{"compound": "low-density amorphous InGaZnO4 (4.75 g/cm³)", "system": "In atom (bonded to 5 O; to 6 O without the defect; 2.42 Å from the defect) at an O vacancy (charge 0; the missing O was bonded to 3 In; nearest metals In at 1.9 Å, In at 2.1 Å, In at 2.4 Å, Ga at 3.3 Å and Ga at 3.6 Å)", "method": "DFT-r2SCAN", "remark": "not checked against measurements; a learned potential made the glass; with the core hole its sign may differ", "initial-state In 1s binding-energy shift (relative to its element's mean in the defect-free film) [eV]": 0.35, "initial-state In 1s binding-energy shift (relative to the same atom without the defect) [eV]": 0.68}
{"compound": "an isolated pair of neutral N and Ba atoms", "system": "lowest electronic state found, relative to the separate atoms", "method": "scalar-relativistic LDA", "remark": "not checked against measurements", "interaction energy (0.5 Å apart) [eV]": 776.6, "interaction energy (0.6 Å apart) [eV]": 441.9, "interaction energy (0.7 Å apart) [eV]": 267.6, "interaction energy (0.8 Å apart) [eV]": 167.4, "interaction energy (0.9 Å apart) [eV]": 103.6, "interaction energy (1 Å apart) [eV]": 62.17}
{"compound": "anatase TiO2 with 1 In for Ti and 1 Sb for Ti in 8 formula units", "system": "lowest arrangement found, stress-free, space group P1", "method": "r2SCAN+rVV10", "remark": "not checked against measurements", "largest displacement of O from its ideal site [Å]": 0.20}
{"compound": "the gas-phase dissociative ionization e⁻ + Co(OH)2 → Co(OH)⁺ + OH + 2 e⁻", "method": "r2SCAN-D4//ωB97X-D3(BJ)", "remark": "not checked against measurements", "thermochemical threshold energy at 0 K [eV]": 12.36}
{"compound": "HfO2", "space_group": "Pca21", "system": "interstitial Pd", "method": "G₀W₀@r2SCAN + r2SCAN relaxation energies", "remark": "a lower state may be missing; less sure for a partly filled d or f shell; a charge may not be stable; the host's gap may be too narrow; not converged with the cell's size; not checked against measurements", "transition level above valence band (-2/-3) [eV]": 5.80, "transition level above valence band (-3/-4) [eV]": 5.67}
{"compound": "an isolated pair of neutral Si and As atoms", "system": "lowest electronic state found, relative to the separate atoms", "method": "scalar-relativistic PBE0", "remark": "not checked against measurements", "interaction energy (0.5 Å apart) [eV]": 927.6, "interaction energy (0.6 Å apart) [eV]": 530.4, "interaction energy (0.7 Å apart) [eV]": 303.1, "interaction energy (0.8 Å apart) [eV]": 181.5, "interaction energy (0.9 Å apart) [eV]": 114.3, "interaction energy (1 Å apart) [eV]": 74.55}
{"compound": "dissociative electron attachment to gas-phase TaF3Cl2 yielding Cl⁻ and TaF3Cl", "method": "CCSD(T)//ωB97X-D3(BJ)", "remark": "not checked against measurements", "thermochemical threshold energy at 0 K [eV]": 0.63}
{"compound": "wurtzite AlN with 12.5% Sr and 12.5% Si on the cation sublattice", "system": "fully relaxed, single Al36Sr6Si6N48 SQS", "method": "r2SCAN+rVV10", "mean Bader charge of Al [e]": 2.49, "mean Bader charge of Si [e]": 3.12, "mean Bader charge of Sr [e]": 1.40, "mean Bader charge of N [e]": -2.43}